DFT results

## restructured bare (001) surface of monoclinic HfO2 following uptake of 2.8 HBr per nm², 1.05 nm² supercell
r2SCAN+rVV10 results
initial mean Bader charge of surface O later bonded to 1 added H: -1.28 e
mean net atomic charge (Bader) after modification, surface O with 1 added H neighbors: -1.32 e
initial mean bond distance to back-bonded Hf neighbors, intact bonds, for surface O that takes up 1 added H: 1.975 Å
mean O–Hf back-bond length after modification, intact back bonds of surface O bonded to 1 added H: 2.126 Å

## an isolated pair of neutral Mg and Y atoms, lowest electronic state found, spin-unrestricted
scalar-relativistic ωB97M-V results
remark: unlike r2SCAN's
excess of α over β electrons at an interatomic distance of 1.5 Å: 1
excess of α over β electrons at an interatomic distance of 1.6 Å: 1
excess of α over β electrons at an interatomic distance of 1.8 Å: 3
excess of α over β electrons at an interatomic distance of 2 Å: 3
excess of α over β electrons at an interatomic distance of 2.2 Å: 3
excess of α over β electrons at an interatomic distance of 2.6 Å: 1

## cyclo-CH2CH2CH2CH2CH2 adsorbed on Rh(111)
detailed balance with unit sticking on optB88-vdW//rev-vdW-DF2 results
remark: the same calculation in rev-vdW-DF2 missed its lab check on binding energies
log10 k_des(200 °C) in s⁻¹: 8.4
log10 k_des(300 °C) in s⁻¹: 9.7
log10 k_des(400 °C) in s⁻¹: 10.6

## monoclinic (P21/c) ZrO2 with Gd on 3.12% of the cation sites and F on 1.56% of the anion sites, stress-free, one quasi-random Zr31GdO63F cell
DFT-LDA results
tr(ε^S)/3 (static, relative): 19.3
lowest principal static κ at fixed strain: 15.9
intermediate principal component of the static permittivity tensor (clamped): 20.2
highest principal static relative permittivity at constant strain: 21.9

## Be + F system (two neutral atoms in free space), head-on impact, CM-frame energies, lowest electronic state obtained
scalar-relativistic r2SCAN results
remark: not checked against measurements
distance of closest approach r_0 at E = 1000 eV: 0.1893 Å
distance of closest approach r_0 at E = 3000 eV: 0.0983 Å

## V + Kr system (two neutral atoms in free space), pair energy minus the sum of the isolated-atom energies, lowest state found
scalar-relativistic CCSD(T) results
remark: not checked against measurements
potential energy of interaction with the atoms 1.6 Å apart: 12.42 eV
potential energy of interaction with the atoms 1.8 Å apart: 5.738 eV
potential energy of interaction with the atoms 2 Å apart: 2.649 eV
potential energy of interaction with the atoms 2.2 Å apart: 1.288 eV
potential energy of interaction with the atoms 2.4 Å apart: 0.708 eV
potential energy of interaction with the atoms 2.6 Å apart: 0.453 eV

## elementary step HCOO* + * → CO2* + H* on Mo(321)
harmonic transition-state theory on rev-vdW-DF2 results
remark: this method missed its lab check on barriers
log10 of the forward rate coefficient in s⁻¹ at 200 °C: 6.3
log10 of the forward rate coefficient in s⁻¹ at 300 °C: 7.4
log10 of the forward rate coefficient in s⁻¹ at 400 °C: 8.2
log10 of the backward rate constant in site⁻¹ s⁻¹ at 300 °C and unit coverages: 2.8

## C at the Σ11 (113)[1-10] STGB in fcc Cu, interstitial segregant, 1.18 atoms/nm² of boundary
r2SCAN meta-GGA results
shortest C-Cu contact: 1.98 Å
Bader charge on the carbon solute: -1.03 e
increase in normal expansion over the pure, solute-free grain boundary: 0.05 Å